Calculated properties

Task: estimate the r2SCAN+rVV10 result for an SnS-type monolayer of SnSe (at +1% biaxial strain, uniform polarization reversal at fixed lattice) (remark: not checked against measurements).
Answer: polarisation switching barrier 81.72 meV per 4-atom cell

Q: What does r²SCAN give for 2D SnS (monolayer, SnS prototype) (coherent single-domain switching under -4% biaxial strain, lattice vectors fixed) (remark: not checked against measurements)?
A: The polarisation switching barrier is 83.56 meV per 4-atom cell.

Q: What does DFT-LDA give for ML GeS (structure type: SnS) (coherent single-domain switching under +4% biaxial strain, lattice vectors fixed) (remark: not checked against measurements)?
A: The polarisation switching barrier is 127.29 meV per 4-atom cell.

Task: estimate the r2SCAN+rVV10 result for ML SnTe (structure type: SnS) (at -2% strain along the zigzag axis with the other axis held, uniform polarization reversal at fixed lattice) (remark: not checked against measurements).
Answer: polarisation switching barrier 10.94 meV per 4-atom cell